Simulation summary

With ωB97M-V/SMD//B3LYP-D4, we obtain for Si-Si bond oxidation in an aqueous medium with HO2⁻ as the oxidant (silicon represented by a SiH(SiH3)2-SiH3 cluster) (1 M etchant, +3 explicit H2O, multi-step oxidation) (remark: this method missed its lab check) a free energy of the pre-reaction complex with respect to the isolated reactants at 25 °C of 22.5 kJ/mol, a ΔG of TS1 for Si-O bond formation at 25 °C with respect to the separate reactants of 30.5 kJ/mol, a Gibbs energy of the uncleaved intermediate referenced to infinitely separated reactants at 25 °C of 13.5 kJ/mol, a TS2 free energy relative to the sum of the isolated reactants (Si-O forms as Si-Si and O-O break with H transfer, T = 25 °C) of 40.6 kJ/mol and a product-complex free energy at 25 °C, referenced to the free reactants of -481.1 kJ/mol.
Calculations on the reaction of PtCl2(CO)2 with SiH4 to form Pt(SiH3)Cl(CO)2 and HCl in the gas phase with CCSD(T)//ωB97X-D3(BJ) (remark: not checked against measurements; its basis overbinds saddles with such heavy atoms, so the barrier is probably too low) yield an enthalpy of the singlet transition state for step 1 of 2 relative to the separated reactants at 298 K of 106.4 kJ/mol.
Calculations on the reaction [C2H3O2]* + RuCp2 → C5H5* + [C2H3O2]Ru(C5H5) (RuCp2 = bis(cyclopentadienyl)ruthenium) at a full inhibitor layer of acetic acid (bound by AcOH + NH2* → C2H3O2* + NH3; 4.3 per nm²), less one molecule per cell, on a-Si3N4 slab terminated by NH2 (4.3 nm⁻²) and NH (4.3 nm⁻²) (at a gas pressure of 10 Pa, in a 1.16 nm² simulation cell) with transition-state theory on r2SCAN+rVV10 (remark: not checked against measurements; from a constrained structure, not a true saddle; its edge-sharing tetrahedra may be unusually reactive; one patch of a glass that a learned potential made; the final products' energy is unknown; the slab has a lower form; with estimated vibrations) yield a log10 of the net rate per site in s⁻¹ at 150 °C, ignoring competing reactions of -48.8, a log10 of the net rate per site in s⁻¹ at 250 °C, ignoring competing reactions of -39.6 and a log10 of the net rate per site in s⁻¹ at 350 °C, ignoring competing reactions of -33.3.
With HSE06 on r2SCAN geometries, we obtain for a Ga atom (with a share of the trapped electrons; neighbours O at 1.87, 1.89 and 1.94 Å; nearest metal In at 2.95 Å; 1.7 Å from the defect) at an O vacancy (charge 0; the missing O was bonded to 1 In, 1 Ga and 1 Zn; nearest metals In at 1.7 Å, Ga at 1.7 Å, Zn at 2.4 Å, Ga at 3.0 Å and Zn at 3.7 Å) in amorphous InGaZnO4 with a low mass density of 4.75 g cm⁻³ (remark: such values missed their lab check; a learned potential made the glass) a ⁷¹Ga quadrupole coupling constant (C_Q) of 16.9 MHz and a quadrupolar asymmetry parameter η_Q of 0.68.